{"formula": "cotunnite HfO₂", "case": "+1% uniaxial strain along [010]", "xc": "DFT-r2SCAN", "median optical transition energy [eV]": 9.461, "elastic strain energy [meV atom⁻¹]": 0.875, "applied uniaxial stress (σ > 0 for tension) [GPa]": 2.910}
{"formula": "delafossite AlAgO₂", "sg": "R-3m, #166", "case": "+1.5% uniaxial strain along [11-20], other dimensions held", "xc": "HSE06+BSE", "median optical transition energy [eV]": 5.285}
{"formula": "Ag₂GeSTe₂", "sg": "Cmc2₁, #36", "xc": "DFT-r2SCAN", "median optical transition energy [eV]": 2.897}
{"formula": "2H-WTe₂", "case": "at 2 GPa", "xc": "DD-RSH-CAM", "median optical transition energy [eV]": 3.959}